Within PET-OMAD-S (machine-learned potential), TiTaMo2 in Cmcm is found to have a lowest Γ-point phonon frequency excluding acoustic modes (imaginary reported as negative) of 121.3 cm-1.

Zr6GeSb2 in P-62m was studied in PET-OMAD-S (machine-learned potential), where its lowest Γ-point phonon frequency excluding acoustic modes (imaginary reported as negative) equals 78.45 cm-1.

Within DFT (PBEsol), Ru2Co3Ni in P3m1 is found to have a lowest Γ-point phonon frequency excluding acoustic modes (imaginary reported as negative) of 84.64 cm-1.

Within DFT (PBEsol), NH4At in P-43m is found to have a lowest Γ-point phonon frequency excluding acoustic modes (imaginary reported as negative) of 132.8 cm-1.

Within PET-MAD-S 1.6 (machine-learned potential), La2IrPd in Amm2 is found to have a lowest Γ-point phonon frequency excluding acoustic modes (imaginary reported as negative) of 53.55 cm-1.

Ga2TeSe in P3m1 was studied in PET-OMat-S+D3(BJ) (machine-learned potential), where its lowest Γ-point phonon frequency excluding acoustic modes (imaginary reported as negative) equals 19.74 cm-1.

Within DFT (PBEsol), Sc5RhPd4 in P4/mmm is found to have a lowest Γ-point phonon frequency excluding acoustic modes (imaginary reported as negative) of 51.02 cm-1.

Ti2GeO6 in P42/mnm was studied in rigid-ion Morse (force field), where its lowest Γ-point phonon frequency excluding acoustic modes (imaginary reported as negative) equals 168.8 cm-1.

Within MEAM (force field), Fe3Al5 in P4/mmm is found to have a lowest Γ-point phonon frequency excluding acoustic modes (imaginary reported as negative) of 83.23 cm-1.

Within DFT (r2SCAN), VWSn in I4/mmm is found to have a lowest Γ-point phonon frequency excluding acoustic modes (imaginary reported as negative) of 58.75 cm-1.

Mo2Ru3Ni in P-6m2 was studied in DFT (PBEsol), where its lowest Γ-point phonon frequency excluding acoustic modes (imaginary reported as negative) equals 68.66 cm-1.

Within DFT (PBEsol), V5Co8 in R-3m is found to have a lowest Γ-point phonon frequency excluding acoustic modes (imaginary reported as negative) of 70.51 cm-1.

La2BiTe in I41/amd was studied in PET-MAD-S 1.6 (machine-learned potential), where its lowest Γ-point phonon frequency excluding acoustic modes (imaginary reported as negative) equals 26.68 cm-1.

CaAuAs in P-6m2 was studied in MACE-MPA-0 (machine-learned potential), where its lowest Γ-point phonon frequency excluding acoustic modes (imaginary reported as negative) equals 48.18 cm-1.

Sc3RhIn3Sn2 in P-62m was studied in PET-OMAD-S (machine-learned potential), where its lowest Γ-point phonon frequency excluding acoustic modes (imaginary reported as negative) equals 68.44 cm-1.

Within rigid-ion Morse (force field), CaZrO3 in R-3 is found to have a lowest Γ-point phonon frequency excluding acoustic modes (imaginary reported as negative) of 212.7 cm-1.

Ti3Cu4Al2 in P-3m1 was studied in SevenNet-l3i5 (machine-learned potential), where its lowest Γ-point phonon frequency excluding acoustic modes (imaginary reported as negative) equals 85.23 cm-1.

Ta2CoSi2 in C2/m was studied in SevenNet-0 (machine-learned potential), where its lowest Γ-point phonon frequency excluding acoustic modes (imaginary reported as negative) equals 55.49 cm-1.

Hf6NO in R-3 was studied in SevenNet-l3i5 (machine-learned potential), where its lowest Γ-point phonon frequency excluding acoustic modes (imaginary reported as negative) equals 58.80 cm-1.

HfTa2Nb2 in R-3m was studied in DFT (PBEsol), where its lowest Γ-point phonon frequency excluding acoustic modes (imaginary reported as negative) equals 88.53 cm-1.

Within MACE-MPA-0 (machine-learned potential), Ti3RuZn2 in P4/mmm is found to have a lowest Γ-point phonon frequency excluding acoustic modes (imaginary reported as negative) of 104.5 cm-1.

In4GaAs3Sb2 in R3m was studied in MACE-MPA-0 (machine-learned potential), where its lowest Γ-point phonon frequency excluding acoustic modes (imaginary reported as negative) equals 26.64 cm-1.

Within DFT (PBEsol), Hf2CrB6 in P6/mmm is found to have a lowest Γ-point phonon frequency excluding acoustic modes (imaginary reported as negative) of 191.8 cm-1.

Within DFT (PBEsol), MoIr4Cu3Al4 in C2 is found to have a lowest Γ-point phonon frequency excluding acoustic modes (imaginary reported as negative) of 69.53 cm-1.

Within PET-OMat-S (machine-learned potential), LaPtGeSi in P21/m is found to have a lowest Γ-point phonon frequency excluding acoustic modes (imaginary reported as negative) of 52.58 cm-1.

Within PET-OMAD-S (machine-learned potential), TaVWSi6 in Fmm2 is found to have a lowest Γ-point phonon frequency excluding acoustic modes (imaginary reported as negative) of 127.1 cm-1.

Within DFT (PBEsol), Ti2Nb2In in C2/m is found to have a lowest Γ-point phonon frequency excluding acoustic modes (imaginary reported as negative) of 61.90 cm-1.

Within PET-OMAD-S (machine-learned potential), Zr2AlSi2 in C2/c is found to have a lowest Γ-point phonon frequency excluding acoustic modes (imaginary reported as negative) of 116.3 cm-1.

Pd4NiAl5 in P4/mmm was studied in SevenNet-0 (machine-learned potential), where its lowest Γ-point phonon frequency excluding acoustic modes (imaginary reported as negative) equals 49.09 cm-1.

V2In in I4/mmm was studied in PET-OMAD-S (machine-learned potential), where its lowest Γ-point phonon frequency excluding acoustic modes (imaginary reported as negative) equals 158.0 cm-1.

CdSiSb2 in I-42d was studied in DFT (PBEsol), where its lowest Γ-point phonon frequency excluding acoustic modes (imaginary reported as negative) equals 34.24 cm-1.

Sr2Pt3Zn6 in P-62m was studied in DFT (PBEsol), where its lowest Γ-point phonon frequency excluding acoustic modes (imaginary reported as negative) equals 60.63 cm-1.